Simulation summary

| Formula | Symmetry | System | Method | Atomic volume [A^3/atom] |
|---|---|---|---|---|
| ScAlN2 | Pna21 | at 9 GPa | GGA-PBE | 11.4 |
| BaSrZr2O6 | Amm2 | -1% biaxial strain in the (001) plane | MACE-MPA-0 (machine-learned potential) | 14.9 |